First-principles data

We ran HSE06 on Mg3Al3Sb3SO2 (space group Cm) (remark: doubtful: the cell's symmetry or starting geometry may have kept it from a lower structure) and found that its density of states within about 0.4 eV of the Fermi energy is 0.057 states/eV per atom.
When TiRuGa (space group Imma) is calculated with PET-OMat-S (machine-learned potential), the frequency of the lowest Γ-point optical mode (negative values denote imaginary frequencies) is -111.0 cm-1.
We ran LDA on AgMg2GaSe4 (space group I-42m) and found that its V/N is 24 Å³ per atom.
We ran r2SCAN on Cu2CdGeSeTe3 (space group Cm) (ε_biax = -0.75% in the (001) plane) (remark: doubtful: the gap is so narrow that the bands may be crossed or inverted) and found that its theoretical band gap is 0.1 eV.
When AuBiF4 (space group I41/amd) is calculated with PBEsol, the ε_∞ (isotropic average) is 4.107, the long-wavelength refractive index n_∞ averaged over polarisation directions is 2.027 and the birefringence n_∥ − n_⊥ relative to the optic axis is 0.009.
We ran PBEsol on LuMg5Pd3Zn3 (space group Imm2) and found that its density of states within about 0.4 eV of the Fermi energy is 0.376 states/eV per atom.
We ran PBEsol on ZrAg3 (space group P63/mmc) and found that its V/N is 18 Å³ per atom.
We ran PET-OMat-S (machine-learned potential) on MoPt2Zn (space group P4/mmm) (at the lattice parameters of MoRh2Zn) and found that its frequency of the lowest Γ-point optical mode (negative values denote imaginary frequencies) is 104.2 cm-1.
When ordered Sn0.4Ge0.2Si0.4 (space group R-3m) (ε_biax = -0.8% in the (0001) plane) is calculated with PBEsol, the V/N is 26 Å³ per atom.
We ran MS-PBEl on Zr2MoAu (space group P4/mmm) (+1.5% shear strain between [100] and [001]) and found that its density of states within about 0.2 eV of the Fermi energy is 0.773 states/eV per atom, its ⟨v_F⟩ is 4.004 10⁵ m/s, its E_strain is 0.427 meV per atom and its shear component of the stress tensor is 0.521 GPa.
We ran r2SCAN on Pt3Cu2 (space group R-3m) (at 4 GPa) and found that its volumetric change is -1.680 %.
We ran AM05 on Y3InO (space group Pm-3m) and found that its density of states within about 0.4 eV of the Fermi energy is 0.607 states/eV per atom.
We ran SCAN+rVV10 on ordered Sr0.75Ca0.25Se (space group Cmmm) and found that its V/N is 29 Å³ per atom.
When InGaAlAs3 (space group C2221) is calculated with PET-OMAD-S+D3(BJ) (machine-learned potential), the V/N is 24 Å³ per atom.
We ran r2SCAN on Sr3Al2As3P (space group C2) (+2.4% axial strain in the [100] direction) (remark: without LO-TO splitting) and found that its highest Γ-point phonon frequency is 389 cm-1.
When ScNiSi (space group P-62m) is calculated with HSE12s, the density of states within about 0.2 eV of the Fermi energy is 0.273 states/eV per atom.
We ran PBEsol on NbIrPb (space group F-43m) and found that its K_0 is 176 GPa.
When YNiGa2 (space group R-3m) is calculated with r2SCAN+rVV10 (remark: doubtful: it includes the strain energy of another functional's geometry), the formation energy per atom is -0.6 eV per atom.
We ran PBEsol on Hf2ZrTiO8 (space group Cmm2) (+2.4% biaxial strain in the (001) plane, other dimensions held) (remark: without LO-TO splitting) and found that its highest Γ-point phonon frequency is 731 cm-1.
We ran AM05 on zinc-blende CdSe (space group F-43m) (-1% biaxial strain in the (110) plane) and found that its E_strain is 1.321 meV per atom and its mean in-plane stress σ_∥ (positive = tensile) is -0.731 GPa.
When HgScAu2Si2 (space group P-6m2) (+4.5% biaxial strain in the (0001) plane) is calculated with r2SCAN, the ε_zz (z normal to the (0001) plane) is -4.196 %.
When Zr4SnPN2 (space group P-6m2) is calculated with AM05, the V/N is 16 Å³ per atom.
When ZrNi2Si2 (space group I4/mmm) (+1.2% biaxial strain in the (001) plane) is calculated with HSE06, the density of states within about 0.2 eV of the Fermi energy is 0.346 states/eV per atom, the E_strain is 2.446 meV per atom and the mean in-plane stress σ_∥ (positive = tensile) is 2.480 GPa.
When Ge2BiGaTe5 (space group Cm) is calculated with PBEsol, the V/N is 30 Å³ per atom.
When ordered In0.5Ga0.5As0.5Sb0.5 (space group R3m) is calculated with PBEsol, the formation energy per atom is -0.1 eV per atom.
We ran r2SCAN on ordered In0.25Ga0.75Sb0.75As0.25 (space group Pmm2) (uniaxial strain ∥ [100]: +1.5%, transverse dimensions constant) and found that its mean NN distance is 2.611 Å, its minimum distance from As to its nearest neighbors is 2.506 Å and its distance from arsenic to the furthest atom in its first coordination sphere is 2.575 Å.
When GeS2 (germanium disulfide) (space group Cmc21) is calculated with LDA, the theoretical band gap is 0.4 eV. Experiment gives GeS2 (amorphous) an optical gap of 3.2 eV (298 K, approximate).
When Ca2CoNiIn4 (space group Amm2) is calculated with PBEsol, the frequency of the lowest Γ-point optical mode (negative values denote imaginary frequencies) is 78.08 cm-1.
When Sn3SeTe2 (space group P3m1) is calculated with PBEsol, the V/N is 29 Å³ per atom.
When As4Se3Te3 (space group Cm) (-1% biaxial strain in the (100) plane) is calculated with r2SCAN+D3(BJ), the frequency of the lowest Γ-point optical mode (negative values denote imaginary frequencies) is 30.08 cm-1.
When Ag2ZnSiS4 (space group Pmn21) is calculated with PBEsol, the directionally averaged hole effective mass (harmonic mean) is 1.087 m_e, the isotropic shear modulus μ (Hill approximation) is 22.32 GPa, the isotropic Young's modulus in the Voigt–Reuss–Hill (VRH) scheme is 60.62 GPa, the Poisson's ratio (Hill) is 0.358 and the v_L (polycrystal) is 4.732 km/s.
We ran HSE06 on SrInBi2 (space group C2/m) and found that its V/N is 31 Å³ per atom.